[ωB97M-V/SMD//B3LYP-D4] oxidation of the Ge–Si bond in the SiGe cluster model Ge(SiH3)2(OH)-SiH3 by H2O2 in aqueous solution, microsolvated by 3 additional H2O, c(etchant) = 1 mol/L, oxidation in multiple steps (remark: this method missed its lab check): relative electronic energy of the product complex (separated reactants set to zero) = -487.4 kJ mol⁻¹